DFT results

InAl3As4 [P-43m], Gd on Al's site, an ordered alloy
functional: r2SCAN meta-GGA
QTAIM charge of the Gd atom with the defect in the 0 charge state: 1.69 e